Q: What does r2SCAN+rVV10 with HSE06 band edges give for monolayer ZnPS3 stacked on monolayer MgPSe3?
A: The conduction-band offset (top layer minus the bottom layer) is 0.200 eV.

Q: What does r2SCAN+rVV10 with HSE06 band edges give for Mo0.5W0.5Se2 on ZrSe2?
A: The conduction-band offset (top layer minus the bottom layer) is 1.19 eV.

Task: estimate the r2SCAN+rVV10 with HSE06 band edges result for monolayer GaS stacked on monolayer Bi2Te2Se.
Answer: conduction-band offset (top layer minus the bottom layer) 1.45 eV

Task: estimate the r2SCAN+rVV10 with HSE06 band edges result for Mo0.75W0.25S2 on WSe2.
Answer: conduction-band offset (top layer minus the bottom layer) -0.557 eV

Q: What does r2SCAN+rVV10 with HSE06 band edges give for monolayer In2Se3-oct stacked on monolayer PbI2?
A: The conduction-band offset (top layer minus the bottom layer) is -1.10 eV.

Q: What does r2SCAN+rVV10 with HSE06 band edges give for monolayer MoxW1−xS2 (x = 0.75) stacked on monolayer In2Se3-tet?
A: The conduction-band offset (top layer minus the bottom layer) is -0.106 eV.

Task: estimate the r2SCAN+rVV10 with HSE06 band edges result for monolayer In2Se3-oct stacked on monolayer BiI3.
Answer: conduction-band offset (top layer minus the bottom layer) -0.711 eV

Q: What does r2SCAN+rVV10 with HSE06 band edges give for monolayer Sb2Te3 stacked on monolayer SnS2 (remark: unreliable, as it has next to no gap)?
A: The conduction-band offset (top layer minus the bottom layer) is 0.279 eV.

Task: estimate the r2SCAN+rVV10 with HSE06 band edges result for monolayer MoSSe stacked on monolayer MoSe2.
Answer: conduction-band offset (top layer minus the bottom layer) 0.175 eV

Q: What does r2SCAN+rVV10 with HSE06 band edges give for MoS2 on PtTe2?
A: The conduction-band offset (top layer minus the bottom layer) is -0.178 eV.

Task: estimate the r2SCAN+rVV10 with HSE06 band edges result for BN on GaSe.
Answer: conduction-band offset (top layer minus the bottom layer) 2.30 eV

Task: estimate the r2SCAN+rVV10 with HSE06 band edges result for monolayer BiOCl stacked on monolayer HfNI.
Answer: conduction-band offset (top layer minus the bottom layer) -0.852 eV